Calculated properties

DFT-r2SCAN run on diffusion of the pair of substitutional S and a vacancy on Sc sites along the Σ5 (310)[001] symmetric tilt grain boundary in L12 Al3Sc (remark: not checked against measurements; a path might leave an antisite behind; may depend on the cell's width; a lower path may exist) finished: migration barrier in the easiest direction minus the bulk's = -0.91 eV, migration barrier in the easiest direction minus the bulk's, plus the segregation energy = -2.71 eV